Computed values

crystal & space group & system & theory & result \\
\hline
Ag$_{6}$Ba$_{2}$K & No. 191 & - & r²SCAN & bulk modulus 29 GPa \\
Sc$_{2}$BrCl$_{2}$ & No. 12 & - & r²SCAN & volume 24.4 Å³/atom \\
CaCoRu2B2 & Cmmm & - & GGA-PBE & density 7.15 g/cm³; energy above competing phases 16 meV/atom; cohesive energy 5.76 eV/atom; states at Fermi level 0.74 per eV per atom \\
Sm3Fe4ThO12 & P1 & transition: Curie & r2SCAN+U linear response & mean-field Curie temperature by linear response 598 K; Curie-Weiss temperature by linear response -545 K; magnon bandwidth by linear response 77 meV \\
Fe$_{2}$Cu$_{2}$Sr$_{3}$O$_{5}$S$_{2}$ & No. 139 & - & r²SCAN & net moment 0.00 μB/atom \\
NiAg$_{2}$O$_{2}$ & No. 166 & - & GGA-PBEsol & density 8.68 g/cm³; states at Fermi level 0.59 per eV per atom \\
Cs$_{3}$As$_{2}$Cl$_{9}$ & No. 164 & - & r2SCAN+rVV10 & volume 29.5 Å³/atom \\
HgNi$_{2}$Sc$_{2}$ & No. 65 & - & r²SCAN & volume 17.0 Å³/atom \\
SnPbO$_{3}$ & No. 161 & - & r²SCAN & bulk modulus 134 GPa \\
Mn$_{3}$SrBaAs$_{4}$ & No. 38 & - & r²SCAN & calculated band gap 0.18 eV \\
TiCaBaO$_{4}$ & No. 63 & - & r²SCAN & net moment 0.00 μB/atom \\
NiMn$_{6}$Ti$_{4}$Si & No. 164 & - & r²SCAN & largest atomic moment 3.04 μB; magnetisation 0.89 T; size of the spin polarisation at Fermi level 4 %; lead of parallel spins over the best other order -104 meV per magnetic atom \\